Within DFT (PBEsol), YScAlN3 (space group P3m1) (remark: doubtful: the gap is so narrow that the bands may be inverted) is found to have a hole effective mass (harmonic mean over directions) of 0.423 m_e.